Computed values

Crystal; Symmetry; Functional; Remark; Result
HfGe; P21/m, monoclinic; HSE06 hybrid DFT; -; "density of electronic states g(E) within roughly 0.4 eV on either side of the Fermi level 0.282 states/eV per atom; frequency of the highest optical mode at Γ in the computed cell 251.2 cm-1"
Ba2CoGa; R3m, rhombohedral; rev-vdW-DF2; "doubtful: the differences between the cells may be largely numerical noise or rounding; without LO-TO splitting"; highest phonon wavenumber at q = 0 (without LO–TO splitting) 185 cm-1